compound & symmetry & case & lab value & functional & result \\
\hline
Cd6TeSSe4 & Cm & - & - & PBEsol & D_calc 5.572 g cm⁻³; ⟨dNN⟩ 2.615 Å; cell parameter a 22.46 Å; cell length b 4.326 Å; lattice parameter c 7.055 Å; lattice angle β of the conventional cell 90.10 degrees \\
α-gallium mononitride & - & F_i⁰ center, supercell size: 36 atoms & - & PBE & maximum change in position of a host atom 0.119 Å \\
ordered GaP0.5As0.5(11-20) surface & P3m1 & 7.8 Å slab & - & PBEsol & IP 5.36 eV \\
WSiC2(11-20) surface & R3m & 7.8 Å slab & - & PBE & ⟨dNN⟩ 1.900 Å; distance between the top and bottom atomic planes of the slab 6.534 Å; separation of the closest pair of atoms 1.811 Å \\
BaAg2TiS4 & I222 & (010) surface, 7.0 Å film & - & r²SCAN & IP 5.84 eV \\
ordered Ba0.5Sr0.5Hf0.5Zr0.5O3(100) surface & I-4 & 5.9 Å slab & - & PBE & CBM depth below vacuum 1.43 eV \\
TaMoS3Se & P3m1 & P_S center (site 1 of 3), 1 of 12 replaced & - & LDA & near-Fermi-level density of states (DOS, window half-width ≈ 0.4 eV) 0.355 states/eV per atom \\
SiO2 (silicon(IV) oxide) & Cc & (010) surface, 4.4 Å slab & SiO2 (amorphous): ionisation energy = 9.4 eV & HSE06@PBE & IP 9.66 eV \\